Mg<sub>3</sub>Au (space group P-3c1) / DFT-r2SCAN / states at Fermi level with spin-orbit coupling: 0.27 per eV per atom
Hf<sub>3</sub>ZnGa<sub>3</sub> (space group C2/m) / DFT-r2SCAN / states at Fermi level with spin-orbit coupling: 0.40 per eV per atom
Hf<sub>3</sub>Ni<sub>12</sub>Sn (space group P4/mmm) / DFT-r2SCAN / states at Fermi level with spin-orbit coupling: 0.10 per eV per atom
Hf<sub>6</sub>Sn<sub>2</sub>B (space group P-62m) / DFT-r2SCAN / states at Fermi level with spin-orbit coupling: 0.42 per eV per atom
TiPt7 (space group I4/mmm) / DFT-r2SCAN / states at Fermi level with spin-orbit coupling: 0.79 per eV per atom / cohesive energy with spin-orbit coupling: 5.57 eV/atom
Y2Pd4ZnSn3 (space group P-4m2) / DFT-r2SCAN / states at Fermi level with spin-orbit coupling: 0.51 per eV per atom
CaPt<sub>2</sub>AuO<sub>6</sub> (space group Cmmm) / DFT-r2SCAN / states at Fermi level with spin-orbit coupling: 0.27 per eV per atom
CaInSn (space group P2<sub>1</sub>/c) / DFT-r2SCAN / states at Fermi level with spin-orbit coupling: 0.20 per eV per atom
CaYRh<sub>4</sub>Sn<sub>2</sub> (space group P-6m2) / DFT-r2SCAN / states at Fermi level with spin-orbit coupling: 0.61 per eV per atom
HfRu<sub>4</sub>Zn<sub>2</sub>Ge (space group P4/mmm) / DFT-r2SCAN / states at Fermi level with spin-orbit coupling: 0.74 per eV per atom
WRuPd (space group Cmcm) / DFT-r2SCAN / states at Fermi level with spin-orbit coupling: 0.72 per eV per atom
ScZrAu6 (space group Pmm2) / DFT-r2SCAN / states at Fermi level with spin-orbit coupling: 0.38 per eV per atom
Pd<sub>8</sub>SnSb<sub>2</sub> (space group Cm) / DFT-r2SCAN / states at Fermi level with spin-orbit coupling: 0.37 per eV per atom
Ca6Ag2AuN (space group P21/c) / DFT-r2SCAN / states at Fermi level with spin-orbit coupling: 0.31 per eV per atom
Sr<sub>2</sub>HfZrAs<sub>4</sub> (space group P2/m) / DFT-r2SCAN / states at Fermi level with spin-orbit coupling: 0.11 per eV per atom
VMoNiIr (space group Pmmm) / DFT-r2SCAN / states at Fermi level with spin-orbit coupling: 0.59 per eV per atom
AgSn<sub>2</sub>TeSe<sub>2</sub> (space group Cmc2<sub>1</sub>) / r²SCAN+rVV10 / states at Fermi level with spin-orbit coupling: 0.35 per eV per atom
Th<sub>2</sub>Pt<sub>3</sub>CuAl<sub>4</sub> (space group P-4m2) / DFT-r2SCAN / states at Fermi level with spin-orbit coupling: 0.65 per eV per atom
K<sub>3</sub>Pa<sub>3</sub>PuSe<sub>8</sub> (space group R-3m) / r²SCAN+rVV10 / states at Fermi level with spin-orbit coupling: 0.67 per eV per atom
PtAg<sub>2</sub>Au (space group C2/m) / DFT-r2SCAN / states at Fermi level with spin-orbit coupling: 0.38 per eV per atom
LaPd<sub>2</sub>Sn (space group Pnma) / DFT-r2SCAN / states at Fermi level with spin-orbit coupling: 0.31 per eV per atom
Co<sub>2</sub>TiTe<sub>3</sub> (space group P2<sub>1</sub>/m) / r²SCAN+rVV10 / states at Fermi level with spin-orbit coupling: 0.36 per eV per atom
V<sub>6</sub>W<sub>5</sub>Ge (space group Immm) / DFT-r2SCAN / states at Fermi level with spin-orbit coupling: 0.60 per eV per atom
La2RhAu3Sn4 (space group P-4m2) / DFT-r2SCAN / states at Fermi level with spin-orbit coupling: 0.51 per eV per atom